{"formula": "interstitial H in amorphous InGaZnO4 (cooled at 270 K/ps)", "case": "mean over samples", "xc": "DD-PBE0 + transition-state theory with r2SCAN prefactors", "remark": "a learned potential made the glass; the activation energy is too high, to judge by measurements", "trap-limited defect diffusivity at 100 °C as log10(D in cm²/s), E_F at the CBM, trapping in charge state -1": -21.2, "trap-limited defect diffusivity at 200 °C as log10(D in cm²/s), E_F at the CBM, trapping in charge state -1": -16.9, "trap-limited defect diffusivity at 300 °C as log10(D in cm²/s), E_F at the CBM, trapping in charge state -1": -14.1, "trap-limited defect diffusivity at 400 °C as log10(D in cm²/s), E_F at the CBM, trapping in charge state -1": -12.2}